With HSE06 ΔSCF on r2SCAN+rVV10 geometries, we obtain for a surface Hf atom (bonded to 6 O; 1.7 Å below the adsorbate-free surface's top heavy atom) beside reacted Hf(NMe2)4 (turned into C8H25HfN4 (with H from the slab, on N and O)) on aminated monoclinic HfO2(001), with 3.8 bridging NH2 and 3.8 bridging OH per nm² (coverage 0.95 per nm²) (remark: its lab check passed, but had no case like this; the surface is metastable, as it has a lower form; other products may be lower; less sure for a transition metal in a compound) a XPS chemical shift of Hf 4f7/2 from the substrate component of -0.43 eV.